Calculated properties

[rVV10] C10H10Br2O2 in Cc, under an applied pressure of 2 GPa: calculated band gap Eg = 1.4 eV
[MS0] CSi5 in C222, (010) biaxial strain, ε = +4.5%: calculated band gap Eg = 0.4 eV
[HSE06] ZnTl3AsSe4 in P1: calculated band gap Eg = 0.8 eV
[DD-RSH-CAM] C4H5AsO4S in P-1: calculated band gap Eg = 5.7 eV
[LDA] Sr4Hg3Ga in Pmm2: calculated band gap Eg = 0.0 eV
[r2SCAN] MgLa2ZrO6 in R-3, +1% biaxial strain in the (0001) plane: calculated band gap Eg = 4.6 eV
[HSE06] AuBiTe in C2/c: calculated band gap Eg = 0.5 eV
[r2SCAN] W2NiPt in Pmm2, under an applied pressure of 2 GPa: calculated band gap Eg = 0.0 eV
[GW (G0W0 from HSE06)] C3H5NTe2 in P-1, under an applied pressure of 1 GPa: calculated band gap Eg = 3.7 eV
[HSE06] HfCrAl6 in P4/mmm: calculated band gap Eg = 0.0 eV
[AM05] MgPb2SSe2 in Cmc21: calculated band gap Eg = 1.0 eV
[SG4] La4GeP2Se in P-1: calculated band gap Eg = 0.0 eV
[TM] Hf3Ta2NbN6 in P3m1: calculated band gap Eg = 0.0 eV
[HSE06] ordered MgSnS1.5Se0.5 in R-3m: calculated band gap Eg = 0.3 eV
[HSE06] Sn3PbO8 in Pm: calculated band gap Eg = 1.8 eV
[HSE06+D3] TeP2O6F2 in P-3, (0001) biaxial strain, ε = +2%: calculated band gap Eg = 5.0 eV